DFT results

| formula | space group | case | method | remark | result |
|---|---|---|---|---|---|
| As on S's site in free-standing monolayer 2H-MoS2 | - | - | rev-vdW-DF2 | such values missed their lab check | (+1/0) CTL above the VBM -0.26 eV; (+1/0) CTL below the CBM 1.99 eV; defect level ε(+1/0) with respect to the vacuum level -6.42 eV; (0/-1) CTL above the VBM 0.53 eV; (0/-1) CTL below the CBM 1.20 eV; defect level ε(0/-1) with respect to the vacuum level -5.63 eV |
| bare Ru(0001) | - | ordered monolayer of the sulfonic acid C4H10O3S (R-SO3H → RSO3* + ½ H2, R = butyl), 4.54 molecules per nm², 2 per cell | r2SCAN+rVV10 on rev-vdW-DF2 geometries | not checked against measurements | reaction energy per molecule relative to the uncoated surface and gas-phase molecules (negative = favorable) -2.43 eV; substrate work function before coating 5.16 eV |
| an O dangling bond (backed by two Hf) with added H near the interface of amorphous HfO2 on monolayer WSe2 | - | 1.6 Å into the amorphous HfO2 from interface 1 | HSE06+D3(BJ) | one site in one model; a lower structure may be missing; not checked against measurements | binding energy (positive if bound) relative to interstitial H 5.3 Å into the amorphous HfO2 (Fermi level at the VBM of monolayer WSe2) 1.25 eV; binding energy (positive if bound) relative to interstitial H 5.3 Å into the amorphous HfO2 (Fermi level at mid-gap of monolayer WSe2) 1.25 eV; binding energy (positive if bound) relative to interstitial H 5.3 Å into the amorphous HfO2 (Fermi level at the CBM of monolayer WSe2) 0.78 eV |
| wurtzite AlN with Zr on 12.5% of the cation sites and compensating vacancies on 4.17% of the cation sites | - | stress-free, one quasi-random Al40Zr6N48 cell, uniform polarization reversal through the layered hexagonal structure | HSE06 on r2SCAN+rVV10 geometries | not checked against measurements | ferroelectric switching barrier 144.6 meV per formula unit |
| an extra B atom in amorphous MoN | - | mean over cells, without zero-point energy | RPBE on rescaled r2SCAN geometries | not checked against measurements; the chain of hops may not join up in DFT; for H in metallic glasses such barriers are mostly above the measured ones; a learned potential made the glass | activation energy of permeation (per atom, from α-rhombohedral B) 1.91 eV; activation energy for diffusion 2.50 eV |
| the gas-phase dissociative ionization e⁻ + Mo(PhEt)(CO)2 → Mo(PhEt)(CO) + CO⁺ + 2 e⁻ | - | PhEt: ethylbenzene | B2GP-PLYP-D3(BJ)//ωB97X-D3(BJ) | not checked against measurements | thermochemical onset at 0 K 16.22 eV |
| dissociation of RuI(CO)2 into Ru(CO)2 and I in the gas phase | - | - | r2SCAN-D4//ωB97X-D3(BJ) | not checked against measurements | BDE(0 K) 2.95 eV |
| BuPO3H2 adsorbed on TiN(111), with a full layer of NH in the places of the next N | - | intact molecule, surface coverage 0.68 nm^-2 | r2SCAN+rVV10 | an idealized termination | Bader charge on the adsorbate (net, positive for electron loss) -0.07 e; ΔΦ_ads 0.26 eV |
| gaseous [TaCl5]2 | - | name: tantalum pentachloride dimer | ωB97M-V//ωB97X-D3(BJ) | - | contribution of tantalum 5d atomic orbitals to the molecular orbital holding the excess electron in the relaxed anion 70 %; contribution of chlorine 3p atomic orbitals to the molecular orbital holding the excess electron in the relaxed anion 24 %; fraction of the relaxed anion's excess-electron orbital outside the occupied free-atom shells 6 %; √⟨r²⟩ of the excess-electron orbital at the anion's equilibrium structure 1.7 angstrom |
| one Pt atom on free-standing monolayer 1T-PtSe2 with two Se vacancies, one in each face and as close as they can be | - | where it lands, in a periodic sheet of 46 atoms | HSE06+rVV10 on r2SCAN+rVV10 geometries | - | HOMO energy relative to the vacuum level on the atom's side -5.70 eV; LUMO energy relative to the vacuum level on the atom's side -4.55 eV |
| bixbyite In2O3 | Ia-3 | S on O's site, charge 0, atom: In with 5 O at 2.10 to 2.29 Å and 1 S at 2.49 Å, 2.5 Å from the defect | r²SCAN | - | ground-state Bader charge of In 1.85 e; change in In Bader charge relative to the perfect crystal -0.08 e |
| a-InGaZnO4 at a low density of 5.53 g/cm³ | - | O atom (bonded to 2 In, 1 Ga and 1 Zn at 1.90 to 2.25 Å), non-defective cell, melt-quench realization 7 | HSE06 on r2SCAN geometries | such values missed their lab check; a learned potential made the glass | electric quadrupole coupling constant C_Q of the O-17 nucleus -2.92 MHz |
| Ga1 N1 | #186 | Ti_Ga at the (11-20) prismatic stacking fault, 1/2[1-101] shift, net charge +1 in units of the elementary charge | r²SCAN | - | Bader charge of Ti at the site nearest the fault plane 2.04 e; shortest interatomic distance from Ti at the site adjacent to the fault plane (closest site) 1.91 angstrom; Bader charge on Ti in the bulk-like region far from the fault 2.05 e; nearest-neighbor distance of Ti far from the fault 1.927 angstrom |
| surface reaction Al(N(CH3)2)2Cl(ads) → Al(N(CH3)2)Cl(ads) + N(CH3)2(ads) on γ-TiAl(110) with Al termination | - | - | harmonic transition-state theory on rev-vdW-DF2 | this method missed its lab check on barriers | log10 k_fwd (s⁻¹) at 200 °C 4.8; log10 k_fwd (s⁻¹) at 300 °C 6.3; log10 k_fwd (s⁻¹) at 400 °C 7.4; log10 of the reverse rate coefficient in s⁻¹ per surface site at 300 °C, for unit coverages of the reacting species 6.4; common logarithm of the reaction probability per molecule striking the surface from the gas at 300 °C 0.0 |
| single W atom on unsupported monolayer hexagonal BN with one B vacancy at 4% equibiaxial tensile strain | - | where the atom settles on the sheet | r2SCAN+rVV10 | this method missed its lab check | out-of-plane distance from the centre plane of the sheet 0.97 angstrom |
| reaction Al(EtCp)Cl2* → AlCl2* + (EtCp)* on Al/Ni-terminated NiAl(110) | - | - | optB88-vdW//rev-vdW-DF2 | the same calculation in rev-vdW-DF2 missed its lab check; the saddle has no imaginary mode on a rigid slab | Ea from the adsorbed reactant 0.51 eV; Ea,app (from the gas-phase reactant) -1.34 eV |
| [Ce(C6H4O2)(H2O)7]⁺ cation in water | - | tricapped trigonal prismatic, doublet, ligand bound by 2 phenolic O; ligand, in any protonation state: catecholate | B3LYP-D4/C-PCM with no outer waters | - | bond length r(O-H) at the H bearing the most positive charge 0.970 angstrom; ZPVE 659.4 kJ mol⁻¹; co-ordination number of the cerium centre 9 |
| wurtzite Ga0.75Sc0.25N doped with 50% Al on the cation sites | - | σ = 0, Al24Sc12Ga12N48 SQS (one configuration), lowest path found for P reversal of 48 f.u., no constraint on the path | r2SCAN+rVV10 | not checked against measurements | ferroelectric switching barrier 80.6 meV per formula unit |
| D022 Al3V | - | (111) surface orientation, in-plane transport direction orthogonal to [1-10], no grain boundaries, purely diffuse surface scattering, D0_22-ordered tetragonal phase | r2SCAN + a Boltzmann size-effect model | not checked against measurements; its bulk resistivity comes from a calculation that missed its lab check | 295 K resistivity of a square nanowire, 5 nm × 5 nm cross-section 158 μΩ-cm; 295 K resistivity of a square nanowire, 10 nm × 10 nm cross-section 102 μΩ-cm; 295 K resistivity of a square nanowire, 20 nm × 20 nm cross-section 69.5 μΩ-cm |
| a-InGaZnO (In:Ga:Zn = 3:1:1) | - | O atom (bonded to 3 In and 1 Zn; 2.82 Å from the defect) at an O vacancy holding two H (charge 0; as two H on metals; the missing O was bonded to 3 In; nearest metals In at 2.0 Å, In at 2.2 Å, In at 2.5 Å, Zn at 2.6 Å and In at 3.6 Å) | LAK on r2SCAN geometries | such values missed their lab check; a learned potential made the glass | electric quadrupole coupling constant C_Q of the O-17 nucleus 2.24 MHz |
| Cl on O's site in amorphous In-Ga-Zn oxide (In:Ga:Zn = 1:1:4) | - | at an O site originally bonded to Zn at 1.94 Å, Zn at 1.99 Å, Zn at 2.01 Å, Zn at 2.02 Å, Fermi level at the conduction band minimum, against ½Cl2 and ½O2 | r²SCAN | a learned potential made the glass; not checked against measurements; one site in one model; may include the glass's own relaxation; in a larger cell the conduction band may take its electrons | formation energy at charge -1 2.70 eV |
| alpha-Ga2O3 | R-3c | interstitial N, in the growth that favours it most, with chemical potentials relative to the elements of -1.03 eV for N | r2SCAN with HSE06 band edges | a lower state may be missing; not checked against measurements | defect formation energy of the +2 charge state for EF at the valence band edge 2.45 eV; defect formation energy of the +1 charge state for EF at the valence band edge 4.51 eV; defect formation energy of the 0 charge state for EF at the valence band edge 6.87 eV; defect formation energy of the -1 charge state for EF at the valence band edge 10.17 eV; defect formation energy of the -2 charge state for EF at the valence band edge 15.74 eV; defect formation energy of the -3 charge state for EF at the valence band edge 19.63 eV |
| rearranged form of α-cristobalite SiO2(101) with NH2, after replacing 1.2 NH2 per nm² by Cl | - | 1.63 nm² slab cell | r2SCAN+rVV10 | the surface is metastable, as it has a lower form | broken back-bond count per simulation cell 0.0 |
| amorphous indium-zinc oxide (1:2 In:Zn) | - | In atom (neighbours O at 2.07, 2.14, 2.17 and 2.33 Å; nearest metal Zn at 3.01 Å; 2.53 Å from the defect) at an O vacancy (charge +1; the missing O was bonded to 1 In and 3 Zn; nearest metals Zn at 1.9 Å, Zn at 2.5 Å, In at 2.5 Å, Zn at 2.7 Å and Zn at 3.0 Å) | LAK on r2SCAN geometries | not checked against measurements; a learned potential made the glass; the isotropic part lacks core polarization; this form is never the stable one in HSE06 | ¹¹⁵In Fermi contact hyperfine coupling 1696 MHz; smallest-magnitude principal value of the ¹¹⁵In hyperfine tensor 1633 MHz; ¹¹⁵In A-tensor principal value (middle by absolute value) 1636 MHz; largest-magnitude principal value of the ¹¹⁵In hyperfine tensor 1819 MHz |